DFT results

DFT (PBEsol) gives Sr2Pd4ZnGe3 (P-4m2) (remark: without LO-TO splitting) a top optical phonon of 209 cm-1.